Calculations on Nb3VS6 (P6322) with GGA-PBEsol yield a N(E) within ~0.4 eV of EF of 0.173 states/eV per atom, a spin polarization around the Fermi energy of 56.23 % and a maximum spin magnetic moment on a single atom of 1.663 μB. With HSE, we obtain for VPd₅Cu₄ (P4/mmm) a magnetic moment per atom of 0.27 μB/atom. With DD-r2SCANH, we obtain for Ge₂TiSiO₈ (Pmmm) a theoretical band gap Eg of 3.72 eV. Calculations on Mg₄In₄Sn (I4/mmm) with r2SCAN+SOC yield a volume of 23.5 Å3/atom. Calculations on As substituting for S (site 1 of 2) in CdS (Pmmn) (1 in 12) with r2SCAN+rVV10 yield a substitution energy E_sub of 2.51 eV. Calculations on a neutral vacancy on the Hg sublattice (next to 3 S and 1 Se) in CdHgSSe (P3m1) (36-atom supercell) with r²SCAN yield a mean radial shift ⟨Δr⟩ of the defect's first neighbours (negative if inward) of -0.108 Å and a maximum host-atom displacement of 0.236 Å. With r²SCAN, we obtain for Mg₂Ge₂Se₂STe₃ (Cm) a volume of 26.3 Å3/atom. Calculations on Lu₂Rh₅B₄ (Fmmm) with MS-PBEl (remark: doubtful: it includes the strain energy of another functional's geometry) yield an E_f of -0.71 eV/atom. Calculations on InAl4PAs4 (Cm) with HSE yield a theoretical Eg^dir of 2.234 eV. Calculations on Ir replacing Rh in Sc₃Rh₂In₃ (P6̄2m) (1/6 substitution) with DFT-LDA yield a N(E) within ~0.4 eV of EF of 0.625 states/eV per atom. Calculations on PoSe (P4/mmm) with WC (remark: doubtful: the cell and its end members may not have kept one structure) yield a ΔH_mix from the Pm3̄m end members Po and Se of -2.070 meV/atom. With r2SCAN+rVV10, we obtain for the (112̄0) face of Hf₂PSe (R3m) (3.6 Å thick layer) a work function φ of 4.21 eV.